DFT results

HSE predicts that CaNa2O4Zr (P2/m) has a calculated electronic band gap of 5.10 eV. HSE gives C10H8N4O3S (P21) a calculated electronic band gap of 4.25 eV. HSE gives Cl14Mn3Na6 (P3) a calculated electronic band gap of 1.80 eV. HSE gives LaMn3O9Sr2 (C2/c) a calculated electronic band gap of 0.56 eV.